First-principles data

(010) monoclinic ZrO2 surface (P2_1/c, #14), slab thickness = 5.2 Å by LDA -> computed band gap 2.28 eV; vs experimental value: bulk ZrO2 (monoclinic, P21/c): band gap 5.83 eV (direct)